Computed values

- an As dangling bond (backed by one Al, one Ga and one In) near the interface of Al2O3 on As-terminated In0.5Ga0.5As(001), 1.1 Å into the In0.5Ga0.5As from interface 1, the upper As-terminated (001) face of In0.5Ga0.5As against Al2O3, total charge 0, reaction: among the atoms of As-H + HF, a step that breaks As-H, Al-O and F-H and forms As-As, O-Al, O-Al, Al-O, Al-O and H-H: r2SCAN (remark: one path at one site in one model; an end point may not be fully relaxed; may include a change elsewhere in the stack; not checked against measurements) energy of the initial state relative to the neutral passivated site alone and HF in the gas 0.19 eV, energy of the final state relative to the neutral passivated site alone and HF in the gas -1.32 eV